Calculated properties

monoclinic HfO2 (P2_1/c), O_i, charge +1, spin 1/2, about C1 symmetry, nucleus: Hf with 7 O at 2.05 to 2.26 Å, 3.22 Å from the atom with the most spin by DD-PBE0 on HSE06 geometries (remark: the isotropic part lacks core polarization) -> ¹⁷⁷Hf isotropic hyperfine parameter a_iso -5.61 MHz, ¹⁷⁷Hf anisotropic hyperfine parameter b (A∥ = a + 2b) 0.40 MHz